Computed values

CsAgI₂ [C2/c] by r2SCAN => shear modulus 3 GPa, Young's modulus 8 GPa
NiBe₃O [P4̄m2] by r2SCAN => shear modulus 97.7 GPa, Young's modulus 244 GPa
SrNiF₆ [R3̄] by r2SCAN => shear modulus 32 GPa, Young's modulus 80 GPa
HfNbMnFe₃ [R3m] by r2SCAN => shear modulus 99 GPa, Young's modulus 243 GPa
Ca2LaYMg2Ta2O12 [P1] by r2SCAN => shear modulus 85 GPa, Young's modulus 215 GPa
Cs4(CN)Br3 [R3m] by r2SCAN => shear modulus 5 GPa, Young's modulus 13 GPa
V₂MoO₈ [P2₁/m] by r2SCAN+rVV10 => shear modulus 43 GPa, Young's modulus 106 GPa
PbWO₃ [P1] by r2SCAN+U => shear modulus 63 GPa, Young's modulus 163 GPa
Sc₈Ti₁₀N₂₁ [Cm] by r2SCAN => shear modulus 149 GPa, Young's modulus 358 GPa
MnNiSi₂ [P2₁] by r2SCAN => shear modulus 110 GPa, Young's modulus 276 GPa
Co₇Ni₂Al [P2/m] by r2SCAN => shear modulus 79 GPa, Young's modulus 209 GPa
CuAl2O4 [Imma] by r2SCAN+U => shear modulus 105 GPa, Young's modulus 271 GPa